First-principles data

- GaAl2N3 (P3m1), neutral Al vacancy (site 1 of 2), 24-atom host supercell: PBE+D3(BJ) (remark: doubtful: the moment doesn't fit the electron count, so bands are partly filled on this k-mesh) net spin moment of the cell 1.918 μB, largest spin moment on one atom 0.408 μB
- GaAl5P6 (P3m1), neutral Al vacancy (site 3 of 5), 36-atom cell: PBE+D3 (remark: doubtful) net spin moment of the cell 1.022 μB
- cubic ScN, neutral Sc vacancy, 32-atom host supercell: LDA (remark: doubtful: the moment doesn't fit the electron count, so bands are partly filled on this k-mesh) net spin moment of the cell 0.819 μB, largest spin moment on one atom 0.084 μB
- ordered Hf0.75Zr0.25O2 (Amm2), Y substituting for Hf (site 1 of 2), 1 out of 6: PBEsol net spin moment of the cell 1 μB, largest spin moment on one atom 0.340 μB
- NaMnO2 (P2/c), Pb substituting for Na, 1 in 8: PBEsol+U (remark: doubtful: the moment doesn't fit the electron count, so bands are partly filled on this k-mesh) net spin moment of the cell 0.605 μB, largest spin moment on one atom 4.033 μB
- CsCaCl3 (Cmmm), Y substituting for Ca, ε_biaxial = -1.5%, strain plane (110) in the ordered-cell basis, Y doping level 25%: PBE net spin moment of the cell 1 μB, largest spin moment on one atom 0.351 μB
- ordered W0.5Mo0.5O3 (P4mm), neutral Mo vacancy, 32-atom host supercell: PBEsol (remark: doubtful) net spin moment of the cell 4 μB
- ordered Cs0.25K0.75Cl (Pm-3m), neutral Cl vacancy (next to 6 K), 32-atom host supercell: PBE net spin moment of the cell 1 μB, largest spin moment on one atom 0.015 μB
- ordered Sc0.25Ga0.5Al0.25N (P3m1), Mg substituting for Sc, 1 out of 4: PBE (remark: doubtful: the moment doesn't fit the electron count, so bands are partly filled on this k-mesh) net spin moment of the cell 0.750 μB, largest spin moment on one atom 0.111 μB
- AlB2P3 (P3m1), Pb substituting for Al, 1 out of 4: rSCAN (remark: doubtful) net spin moment of the cell 0.452 μB, largest spin moment on one atom 0.058 μB
- Zr3GeO8 (I-42m), neutral Zr vacancy (4-fold site), 24-atom host supercell: r2SCAN net spin moment of the cell 4 μB, largest spin moment on one atom 0.691 μB
- YNbO4 (P2/c), neutral Nb vacancy, 24-atom host supercell: optB88-vdW net spin moment of the cell 5 μB, largest spin moment on one atom 0.912 μB
- SrLaAlO4 (I4mm), Br substituting for O (site 2 of 3), 1 out of 20: vdW-DF-C09 (remark: doubtful) net spin moment of the cell 0.071 μB, largest spin moment on one atom 0.009 μB
- phosgenite-type Pb2CO3Br2, Se substituting for Br (13-fold site), 1 out of 8: PBEsol (remark: doubtful) net spin moment of the cell 1 μB
- Al2O3 (R3m), Ge substituting for Al (5-fold site), 1 out of 14: HSE06 (remark: doubtful) net spin moment of the cell 0.988 μB
- TiAlO3 (R-3), Pb substituting for Ti, 1 in 8: HSE03 net spin moment of the cell 6 μB, largest spin moment on one atom 0.650 μB
- alpha-Si3N4 (P31c), Ge substituting for N (site 2 of 4), 1 out of 16: PBE (remark: doubtful) net spin moment of the cell 0.500 μB, largest spin moment on one atom 0.085 μB
- ordered Si0.5Ge2.5N4 (Pm), neutral N vacancy (site 1 of 8), 28-atom host supercell: PBE+D3 net spin moment of the cell 0.907 μB, largest spin moment on one atom 0.235 μB
- Y2CaSe4 (I41/amd), Hf substituting for Y, 1 out of 8: r2SCAN (remark: doubtful: the moment doesn't fit the electron count, so bands are partly filled on this k-mesh) net spin moment of the cell 0.667 μB, largest spin moment on one atom 0.247 μB
- Sn4Se7S (P3m1), Sb substituting for Se (site 3 of 3), 1 in 21: LDA net spin moment of the cell 1 μB, largest spin moment on one atom 0.287 μB
- SiH (P-3m1), Sb substituting for Si, 1 out of 18: rev-vdW-DF2 (remark: doubtful) net spin moment of the cell 0.213 μB, largest spin moment on one atom 0.009 μB
- InAl5As6 (P1), neutral As vacancy (site 6 of 6), 24-atom host supercell: PBEsol (remark: doubtful) net spin moment of the cell 0.218 μB, largest spin moment on one atom 0.022 μB
- Ga2AlSb3 (I-4m2), neutral Sb vacancy (next to 4 Ga), 30-atom supercell at -1% (001) epitaxial strain: HSE06 (remark: doubtful: the k-mesh, or the interpolation on it, may be too coarse) net spin moment of the cell 1 μB, largest spin moment on one atom 0.063 μB
- MgAu2TiGe2 (R3m), Sb substituting for Ge (10-fold site), 1 out of 8: LDA (remark: doubtful) net spin moment of the cell 0.001 μB, largest spin moment on one atom 0.000 μB